DFT results

tungsten disilicide (space group I4/mmm), vacancy-assisted yttrium migration, occupying the W lattice site, associated with a missing W atom / RPBE on r2SCAN geometries (remark: the same calculation in r2SCAN missed its lab check; may not be converged with the cell's size; an upper bound) / activation energy of diffusion at a fixed vacancy concentration 5.49 eV
vanadium aluminum carbide (space group P6_3/mmc), vacancy-assisted bismuth migration, occupying the Al lattice site, associated with a missing Al atom / PBEsol on r2SCAN geometries (remark: the same calculation in r2SCAN missed its lab check; may not be converged with the cell's size) / activation energy of diffusion at a fixed vacancy concentration 0.26 eV
ScAl (space group Pm-3m), Os migration by the vacancy mechanism, on Al's site, paired with a vacancy of Al / RPBE on r2SCAN geometries (remark: the same calculation in r2SCAN missed its lab check) / activation energy of diffusion at a fixed vacancy concentration 2.50 eV
OsAl intermetallic (space group Pm-3m), vacancy-assisted rhodium migration, occupying the Os lattice site, associated with a missing Os atom / PBEsol on r2SCAN geometries (remark: the same calculation in r2SCAN missed its lab check) / activation energy of diffusion at a fixed vacancy concentration 2.99 eV
platinum dialuminide (space group Fm-3m), vacancy-assisted antimony migration, occupying the Al lattice site, associated with a missing Al atom / RPBE on r2SCAN geometries (remark: the same calculation in r2SCAN missed its lab check) / activation energy of diffusion at a fixed vacancy concentration 0.88 eV
tantalum nitride (space group P-62m), vacancy-assisted ruthenium migration, occupying the Ta lattice site, associated with a missing Ta atom / RPBE on r2SCAN geometries (remark: the same calculation in r2SCAN missed its lab check; may not be converged with the cell's size) / activation energy of diffusion at a fixed vacancy concentration 3.18 eV
niobium nitride (space group P-6m2), vacancy-assisted palladium migration, occupying the Nb lattice site, associated with a missing Nb atom / optB86b-vdW on r2SCAN geometries (remark: the same calculation in r2SCAN missed its lab check) / activation energy of diffusion at a fixed vacancy concentration 2.09 eV
molybdenum monocarbide (space group P-6m2), vacancy-assisted silicon migration, occupying the C lattice site, associated with a missing C atom / RPBE on r2SCAN geometries (remark: the same calculation in r2SCAN missed its lab check) / activation energy of diffusion at a fixed vacancy concentration 2.10 eV
zirconium nitride (space group Fm-3m), vacancy-assisted osmium migration, occupying the Zr lattice site, associated with a missing Zr atom / DFT (r2SCAN) (remark: this method missed its lab check; a structure wasn't relaxed in its final electronic state) / activation energy of diffusion at a fixed vacancy concentration 2.45 eV
Mo3Si (space group Pm-3n), Li migration by the vacancy mechanism, on Mo's site, paired with a vacancy of Mo / DFT (r2SCAN) (remark: this method missed its lab check) / activation energy of diffusion at a fixed vacancy concentration 2.28 eV
AuAl2 (space group Fm-3m), Hf migration by the vacancy mechanism, on Al's site, paired with a vacancy of Al / DFT (r2SCAN) (remark: this method missed its lab check) / activation energy of diffusion at a fixed vacancy concentration 0.98 eV
RuAl (space group Pm-3m), Sc migration by the vacancy mechanism, starting from Sc on Ru's site and a vacancy of Ru, whose lowest pair has Sc moved to Al's site / optB86b-vdW on r2SCAN geometries (remark: the same calculation in r2SCAN missed its lab check; an upper bound) / activation energy of diffusion at a fixed vacancy concentration 2.01 eV